First-principles data

AlSb (space group No. 63)
functional: LDA
min. optical phonon freq. at Γ (imag. as negative): 71.39 cm^-1